Simulation summary

| Compound | Symmetry | Theory | Remark | Result |
|---|---|---|---|---|
| NbTi3N4 | Pmmm, No. 47 | MACE-MPA-0 (machine-learned potential) | - | shear modulus (Hill average) 142.1 GPa; Young's modulus (Hill average) 361.0 GPa; Poisson's ratio (Hill average) 0.271; longitudinal speed of sound in a polycrystal 8.571 km/s; transverse speed of sound in a polycrystal 4.806 km/s; elastic Debye temperature 742.3 K |
| Ge4S2SeTe | Cm | PET-OMAD-S (machine-learned potential) | - | shear modulus (Hill average) 25.27 GPa; Young's modulus (Hill average) 63.06 GPa; Poisson's ratio (Hill average) 0.248; longitudinal speed of sound in a polycrystal 3.782 km/s; transverse speed of sound in a polycrystal 2.190 km/s; elastic Debye temperature 257.8 K |
| NbMo7 | I4/mmm, No. 139 | PET-OMat-S (machine-learned potential) | - | shear modulus (Hill average) 102.5 GPa; Young's modulus (Hill average) 269.1 GPa; elastic constant C11 368.7 GPa; elastic constant C12 199.6 GPa; elastic constant C13 147.6 GPa; elastic constant C33 418.8 GPa |
| WRuN2 | P3m1, No. 156 | PET-MAD-S 1.6 (machine-learned potential) | doubtful: it relaxed to a cell whose proportions differ from the given one's by over 8% | shear modulus (Hill average) 53.61 GPa; Young's modulus (Hill average) 150.8 GPa; elastic constant C11 299.9 GPa; elastic constant C12 221.1 GPa; elastic constant C13 236.8 GPa; elastic constant C33 511.1 GPa |